DFT results

Compound  Symmetry  Functional  Result
Ca2AsH  #129  r²SCAN  m*_DOS (electrons) 0.97 mₑ; conduction band effective density of states Nc at 300 K 2.4e+19 cm^-3; energy difference between the first and second conduction bands 0.00 eV; valence-band hole effective mass 0.57 mₑ; mh* (DOS) 1.3 mₑ; effective valence band density of states (300 K) 3.5e+19 cm^-3
cesium sodium actinium oxide CsNaAc2O4  #63  r²SCAN  m*_DOS (electrons) 1.0 mₑ; conduction band effective density of states Nc at 300 K 2.6e+19 cm^-3; energy difference between the first and second conduction bands 0.27 eV; valence-band hole effective mass 4.2 mₑ; mh* (DOS) 6.3 mₑ; effective valence band density of states (300 K) 3.9e+20 cm^-3
C4H12N14O2  #14  r2SCAN+rVV10  m*_DOS (electrons) 12 mₑ; conduction band effective density of states Nc at 300 K 9.9e+20 cm^-3; energy difference between the first and second conduction bands 0.00 eV; valence-band hole effective mass 27 mₑ; mh* (DOS) 15 mₑ; effective valence band density of states (300 K) 1.5e+21 cm^-3
Cs3B6H12Se4Br  P63mc  r²SCAN  m*_DOS (electrons) 6.5 mₑ; conduction band effective density of states Nc at 300 K 4.2e+20 cm^-3; energy difference between the first and second conduction bands 0.00 eV; valence-band hole effective mass 22 mₑ; mh* (DOS) 18 mₑ; effective valence band density of states (300 K) 1.9e+21 cm^-3
Ba3GeTe4  #31  r2SCAN+rVV10  m*_DOS (electrons) 1.4 mₑ; conduction band effective density of states Nc at 300 K 4.3e+19 cm^-3; energy difference between the first and second conduction bands 0.00 eV; valence-band hole effective mass 1.1 mₑ; mh* (DOS) 1.8 mₑ; effective valence band density of states (300 K) 5.9e+19 cm^-3
cesium calcium bromide CsCaBr3  #140  r2SCAN+rVV10  m*_DOS (electrons) 0.50 mₑ; conduction band effective density of states Nc at 300 K 8.8e+18 cm^-3; energy difference between the first and second conduction bands 0.00 eV; valence-band hole effective mass 2.0 mₑ; mh* (DOS) 6.6 mₑ; effective valence band density of states (300 K) 4.3e+20 cm^-3
thallium promethium bismuth sulfide Tl3PmBi2S6  #12  r2SCAN+rVV10  m*_DOS (electrons) 0.28 mₑ; conduction band effective density of states Nc at 300 K 3.7e+18 cm^-3; energy difference between the first and second conduction bands 0.93 eV; valence-band hole effective mass 0.95 mₑ; mh* (DOS) 0.98 mₑ; effective valence band density of states (300 K) 2.4e+19 cm^-3
K2OsO2Cl4  #139  r²SCAN  m*_DOS (electrons) 16 mₑ; conduction band effective density of states Nc at 300 K 1.6e+21 cm^-3; energy difference between the first and second conduction bands 0.00 eV; valence-band hole effective mass 2.3 mₑ; mh* (DOS) 6.0 mₑ; effective valence band density of states (300 K) 3.7e+20 cm^-3
RbGe3As3  #62  r2SCAN+rVV10  m*_DOS (electrons) 0.96 mₑ; conduction band effective density of states Nc at 300 K 2.4e+19 cm^-3; energy difference between the first and second conduction bands 0.00 eV; valence-band hole effective mass 0.83 mₑ; mh* (DOS) 1.3 mₑ; effective valence band density of states (300 K) 3.8e+19 cm^-3
NaScAs2O7  C2  r²SCAN  m*_DOS (electrons) 0.57 mₑ; conduction band effective density of states Nc at 300 K 1.1e+19 cm^-3; energy difference between the first and second conduction bands 1.09 eV; valence-band hole effective mass 4.3 mₑ; mh* (DOS) 6.3 mₑ; effective valence band density of states (300 K) 4e+20 cm^-3
potassium cerium titanium sulfide K3Ce2TiS6  #12  r2SCAN+rVV10  m*_DOS (electrons) 3.1 mₑ; conduction band effective density of states Nc at 300 K 1.4e+20 cm^-3; energy offset of the next same-spin conduction band 0.05 eV; mh* (DOS) 26 mₑ; effective valence band density of states (300 K) 3.3e+21 cm^-3; separation of the two highest valence bands in the VBM spin channel 0.03 eV
PuP2IO8  C2/m  r²SCAN  m*_DOS (electrons) 22 mₑ; conduction band effective density of states Nc at 300 K 2.5e+21 cm^-3; energy offset of the next same-spin conduction band 1.10 eV; valence-band hole effective mass 9.1 mₑ; mh* (DOS) 7.4 mₑ; effective valence band density of states (300 K) 5e+20 cm^-3